formula & symmetry & theory & center of gravity of the occupied Rh d-projected DOS [eV] \\
\hline
Rh2SiB & P-3m1 & DFT (r2SCAN) & -3.78 \\